DFT results

cubic ReTeS [F4̄3m], holes by r2SCAN with spin–orbit coupling (remark: The undoped crystal's own electrons and holes change the coefficient by 10 μV/K or more up to 10¹⁹ per cm³ at 300 K, up to 10¹⁹ at 600 K and up to 10²⁰ at 900 K, and the second set's often at heavier doping and lower temperature too. Those values hang on the gap, and on giving electrons and holes the same relaxation time. r2SCAN usually makes a gap too narrow. HSE06 gives these bands a gap of 0.43 eV) → Seebeck coefficient S at T = 300 K and doping concentration 1e+18 cm⁻³ 128 μV/K, Seebeck coefficient S at T = 300 K and doping concentration 1e+19 cm⁻³ 216 μV/K, Seebeck coefficient S at T = 300 K and doping concentration 1e+20 cm⁻³ 78 μV/K